Simulation summary

SrMg6Ag2 (P4/mmm), Y dopant on a Sr site (YSr), 1 out of 4 by HSE => density of states within about 0.4 eV of the Fermi level 0.358 states/eV per atom